GGA-PBE gives epsilon-FeSi-type NiSi(001) surface (4.5 Å film) a N(E) within ~0.2 eV of EF of 0.407 states/eV per atom.
GGA-PBE gives Pt5NiSi3(010) surface (Amm2, orthorhombic) (11.3 Å film) a N(E) within ~0.2 eV of EF of 0.272 states/eV per atom.
GGA-PBEsol gives FeSb2(001) surface (Pnnm, orthorhombic) (6.2 Å film) (remark: doubtful) a N(E) within ~0.2 eV of EF of 0.913 states/eV per atom.
revPBE gives FeCo2(11-20) surface (P-3m1, trigonal) (6.2 Å film) a N(E) within ~0.2 eV of EF of 1.081 states/eV per atom, a spin polarisation near the Fermi level of -68.81 % and a largest local spin magnetic moment μ_spin of 2.917 Bohr magnetons.
GGA-PBEsol predicts that AgCoAl(100) surface (I4mm, tetragonal) (5.8 Å film) has a N(E) within ~0.2 eV of EF of 1.114 states/eV per atom.
SCAN predicts that the (111) surface of auricupride (AuCu3) (8.6 Å film) has a N(E) within ~0.2 eV of EF of 0.271 states/eV per atom.
GGA-PBEsol predicts that Cr2SeTe (P4mm, tetragonal) has a N(E) within ~0.2 eV of EF of 0.719 states/eV per atom, an avg. Fermi velocity vF of 2.344 10⁵ m/s, a spin polarisation near the Fermi level of 65.16 % and a largest local spin magnetic moment μ_spin of 0.429 Bohr magnetons.
GGA-PBE gives HfTiSi2(100) surface (Pmn2_1, orthorhombic) (5.5 Å film) a N(E) within ~0.2 eV of EF of 0.524 states/eV per atom.
GGA-PBE gives ZrPtSi2 (Pmn2_1, orthorhombic) a N(E) within ~0.2 eV of EF of 0.278 states/eV per atom, a Hill shear modulus of 50.39 GPa and an aggregate Young's modulus Y (VRH) of 136.7 GPa.
DFT-LDA gives HfZrTiN3(010) surface (Imm2, orthorhombic) (9.0 Å film) a N(E) within ~0.2 eV of EF of 0.463 states/eV per atom.
rSCAN predicts that the (010) surface of TiTaSi4 (P21/m) (5.4 Å film) has a N(E) within ~0.2 eV of EF of 0.465 states/eV per atom.
GGA-PBE gives rutile WO2(110) surface (7.0 Å film) a N(E) within ~0.2 eV of EF of 0.424 states/eV per atom.
r2SCAN meta-GGA predicts that CuAl2-type Ta2Ni has a N(E) within ~0.2 eV of EF of 0.884 states/eV per atom.
PBE+D3(BJ) predicts that GeSiCSn (P3m1, trigonal) has a N(E) within ~0.2 eV of EF of 0.062 states/eV per atom.
GGA-PBEsol gives TiVN2(110) surface (P4/mmm, tetragonal) (10.3 Å film) a N(E) within ~0.2 eV of EF of 0.676 states/eV per atom.
PW91 predicts that Co(111) surface (Fm-3m, cubic) (10.2 Å film) has a N(E) within ~0.2 eV of EF of 1.185 states/eV per atom, a spin polarisation near the Fermi level of -74.77 % and a largest local spin magnetic moment μ_spin of 1.701 Bohr magnetons.